{"compound": "Y₂Ir₃PtSi₄", "space_group": "P4̄m2", "system": "neutral platinum-on-silicon antisite (Pt_Si) (site 3 of 3), relative to the pure elements, supercell of 30 atoms", "method": "DFT-r2SCAN", "formation energy [eV]": 2.05}
{"compound": "Nb2MoZn", "space_group": "P4/mmm", "system": "(110) surface, 4.6 Å film", "method": "rev-vdW-DF2", "calculated band gap [eV]": 0.00}
{"compound": "Nb₃VS₁₂", "space_group": "P1", "method": "vdW-DF2", "remark": "doubtful: it includes the strain energy of another functional's geometry", "energy of mixing from NbS3 and VS3 in the P-1 structure [meV/atom]": -2.291}
{"compound": "ScPd₅Ag₂", "space_group": "I4/mmm", "method": "MACE-MPA-0 (machine-learned potential)", "shear modulus (Hill average) [GPa]": 42.60, "Young's modulus (Hill average) [GPa]": 114.0, "elastic constant C11 [GPa]": 152.7, "elastic constant C12 [GPa]": 96.64, "elastic constant C13 [GPa]": 102.5, "elastic constant C33 [GPa]": 148.2}
{"compound": "hexagonal Sm₂O₃", "space_group": "P3̄m1", "method": "PBEsol+SOC", "density of states within about 0.2 eV of the Fermi level [states/eV per atom]": 2.477, "largest spin moment on one atom [μB]": 4.964, "largest orbital moment on one atom, in size [μB]": 1.870}
{"compound": "CaZnGe", "space_group": "P6₃/mmc", "system": "neutral missing germanium atom (v_Ge), supercell of 24 atoms", "method": "DFT (LDA)", "density of states within about 0.4 eV of the Fermi level [states/eV per atom]": 0.353}
{"compound": "Zr₂PtNi₃Si₄", "space_group": "P4̄m2", "system": "neutral missing zirconium atom (v_Zr), supercell of 40 atoms", "method": "DFT-r2SCAN", "mean outward shift of the defect site's first shell of neighbours [Å]": -0.007, "largest shift of a host atom [Å]": 0.061}
{"compound": "tetragonal SrTiO3", "space_group": "I4/mcm", "system": "Ca substituting for Ti, 1 in 8", "method": "DFT-r2SCAN", "lattice constant a [Å]": 5.578, "lattice constant c [Å]": 7.979, "mean distance from the doped site to its 6 nearest neighbours [Å]": 2.180, "change in volume per atom [%]": 4.159}
{"compound": "TlTaSe₃ (010)", "space_group": "Pnma", "system": "3.6 Å slab", "method": "DFT-PBEsol", "electron affinity [eV]": 5.15}
{"compound": "YGa₆AlN₈", "space_group": "P4̄2m", "method": "DFT-HSE06", "calculated widest gap near the Fermi level [eV]": 3.060, "calculated gap between filled and empty levels [eV]": 3.060}
{"compound": "zinc-blende ZnS", "space_group": "F-43m", "system": "Re substituting for Zn, 1 in 16", "method": "DFT-PBEsol", "substitution energy [eV]": 4.86}
{"compound": "NpSeO₅", "space_group": "P2₁/m", "system": "2D form, 1 monolayer", "method": "HISS", "magnetic moment [μB/atom]": 0.14}